We ran r²SCAN on YO in Fm-3m and found that its ΔEf is -2.99 eV/atom. When a Be interstitial in In₃AlN₄ in Cm, No. 8 is calculated with r²SCAN, the relaxation volume of one Be interstitial is 12.7 Å³ and the change in total magnetic moment of the cell on adding one Be atom is 0.00 Bohr magnetons. We ran r²SCAN on LiHf₃Rh₄ in P4/mmm, No. 123 and found that its ΔEf is -0.84 eV/atom. When CsK₂Sb₂Br₉ in P3̄m1, No. 164 is calculated with r²SCAN+rVV10, the density is 3.91 g/cm^3, the energy above the convex hull of competing phases is 32 meV per atom and the atomization energy per atom is 2.80 eV/atom. We ran r²SCAN on CaGaH₅ in P2₁, No. 4 and found that its elastic shear modulus is 11 GPa and its elastic modulus (E) is 26 GPa. When BiTiO₃Cl in Pnma, No. 62 (ion: Cu, by: interstitial, directions: 1) is calculated with HSE06 (on a learned potential's structures, which DFT didn't relax again where its forces were small, with any size correction from that potential's own relaxations, and in HSE06's lattice), the copper interstitial migration energy along the most favorable pathway (HSE06) is 0.689 eV. We ran r²SCAN on the (101̄4) surface of MgCdO₂ in R3̄m, No. 166 and found that its E_surf is 0.84 J m-2. When HfVO₄ in P2/c, No. 13 is calculated with HSE, the calculated smallest direct band-gap energy Eg,dir is 2.94 eV. When ErPdSn in P6̄2m, No. 189 (no spin) is calculated with r²SCAN, the density is 10.25 g/cm^3 and the electronic DOS g(EF) is 0.326 per eV per atom. When PbHo₅Te₅ in C2/m, No. 12 is calculated with r²SCAN+rVV10, the cell volume per atom is 30.9 Å³ per atom. We ran HSE06, as a correction to r²SCAN+rVV10 on the (100) surface of GaAlP2 in P-4m2 and found that its E_vac − E_VBM (HSE06) is 5.96 eV and its E_vac − E_CBM (HSE06, most stable face) is 3.73 eV. We ran r²SCAN+rVV10 on the (101̄7) surface of La₂Te in R3̄m, No. 166 and found that its E_surf is 0.77 J m-2. We ran r²SCAN on Bi15Sc16RuS48 in R3 and found that its density is 4.80 g/cm^3, its energy above the convex hull of competing phases is 82 meV per atom and its atomization energy per atom is 4.32 eV/atom. When In₂SbP in I4̄2d, No. 122 (start: r²SCAN) is calculated with G0W0@r²SCAN, the smallest direct quasiparticle gap from G0W0 on top of r2SCAN is 0.72 eV and the energy difference between the lowest direct and fundamental quasiparticle gaps (G₀W₀, r²SCAN starting point) is 0.00 eV. We ran r²SCAN on a C interstitial in Hf₃Pd₁₂Cd in P4/mmm, No. 123 and found that its C binding energy (one added atom) is -1.82 eV, its relaxation volume of one C interstitial is 7.4 Å³ and its change in total magnetic moment of the cell on adding one C atom is 0.00 Bohr magnetons. When ErIrP in I4₁md, No. 109 is calculated with r²SCAN, the density is 11.87 g/cm^3, the energy above the convex hull of competing phases is 7 meV per atom and the electronic DOS g(EF) is 0.41 per eV per atom. When the (110) surface of SrNi₂(AsO₄)₂ in I4₁cd, No. 110 is calculated with r²SCAN+U, the E_surf is 1.54 J m-2. We ran the study of adsorption in BEEF-vdW (on RPBE's structures) on the (130) surface of V₃GaC in Cmcm, No. 63 and found that its BEEF-vdW ensemble spread in ΔE_ads(CO) is 0.22 eV. When the (010) surface of beta-gallium oxyhydroxide is calculated with band alignment in G0W0 (on r²SCAN's bands), the ionization energy (G0W0) is 7.04 eV and the electron affinity χ of the lowest-energy surface from G_0W_0 is 0.91 eV. When ScAlCO in P6₃mc, No. 186 is calculated with r²SCAN (remark: without LO-TO splitting), the maximum zone-center phonon frequency (no LO-TO splitting) is 829 cm⁻¹. We ran r²SCAN on the (001) surface of Pd4Ag3 in Immm and found that its E_surf is 1.39 J m-2. We ran r²SCAN+D4 on Sb₃AsS₆ in Cm, No. 8 (no spin) and found that its ΔEf is -0.26 eV/atom. We ran r²SCAN+D4 on Sb₂Se in P3̄m1, No. 164 and found that its density is 6.10 g/cm^3, its energy above the convex hull of competing phases is 22 meV per atom and its electronic DOS g(EF) is 0.04 per eV per atom. When the (20-21) surface of YMgAu in P-62m is calculated with r²SCAN, the E_surf is 1.14 J m-2.